Simulation summary

RuTi, (110)-oriented film, ca. 9 Å thick, outermost titanium exchanged for tantalum by PBEsol → work function 4.80 eV